DFT results

Formula	Space group	Case	Method	Result	expt.
Ca3GeO5	P-43m	-0.5% biaxial strain in the (001) plane	HSE06 hybrid DFT	calculated density 3.497 g/cm^3; mean distance to the closest neighbouring atom 2.040 Å; shortest O–neighbor distance in the first coordination shell 1.739 Å; maximum first-shell bond length around oxygen 2.644 Å; (001) out-of-plane strain 0.714 %	unstrained Ca3GeO5 (triclinic, P-1): density 3.55 g/cm³
Cr2MoVN4	P-6m2	P-6m2 order with 9% unlike pairs	r2SCAN meta-GGA	calculated density 7.341 g/cm^3; mean distance to the closest neighbouring atom 2.055 Å; a-axis length 2.759 Å; c lattice constant 21.07 Å	-